| Crystal | Case | Theory | Remark | Reactant adsorption energy (negative if bound) [eV] | Energy of the separated products relative to the separated reactants [eV] | E(adsorbed products) − E(separated reactants) [eV] | Desorption energy E_des of the volatile product [eV] |
|---|---|---|---|---|---|---|---|
| α-cristobalite SiO2(101) with 4.9 single silanols per nm² | etch step (*NH)SiF(CH3)2 + HF(g) → *NH2 + SiF2(CH3)2(g) (HF breaking the last Si-N back bond), 1.63 nm² cell | HSE06-D3(BJ)//r²SCAN+rVV10 | not checked against measurements | -0.34 | -0.45 | -0.94 | 0.49 |